Calculated properties

EAM (force field) run on Au4 Co1 Cu3 (P3m1, no. 156) finished: bulk modulus B_0 = 150 GPa
SevenNet-l3i5 (machine-learned potential) run on Al1 Gd1 H6 (R-3m, no. 166) finished: bulk modulus B_0 = 68 GPa
r2SCAN meta-GGA run on Co3 La1 Pu4 (I4/mcm, no. 140) (remark: doubtful) finished: bulk modulus B_0 = 49 GPa
DFT (PBEsol) run on PbN3I (P21/m) finished: bulk modulus B_0 = 33 GPa
MACE-MPA-0 (machine-learned potential) run on Ru1 Ta4 W3 (Fmmm, no. 69) finished: bulk modulus B_0 = 284 GPa
DFT (PBEsol) run on Fe6 Ga1 Ge2 (P-62m, no. 189) finished: bulk modulus B_0 = 170 GPa
r2SCAN meta-GGA run on HgMg3S3Te (R3m), on the lattice of HgCd3S3Te finished: bulk modulus B_0 = 37 GPa
PET-OMAD-S (machine-learned potential) run on S1 Sb4 Se5 (C2/m, no. 12) finished: bulk modulus B_0 = 32 GPa